{"compound": "SrMo2O4", "space_group": "I41/amd", "method": "r2SCAN0", "net magnetization [Bohr magnetons per atom]": 0.00}
{"compound": "SiMoO₅", "space_group": "C2/c", "method": "GGA-PBEsol", "formation enthalpy [eV atom⁻¹]": -2.26}
{"compound": "CuHg₂AlSe₃S", "space_group": "Cm", "method": "HSE06", "V/N [Å^3/atom]": 24.6}
{"compound": "ordered In₀.₅Ga₀.₂₅Al₀.₂₅P", "space_group": "Cm", "method": "GGA-PBEsol", "remark": "without LO-TO splitting", "highest Γ-point phonon frequency [cm⁻¹]": 420}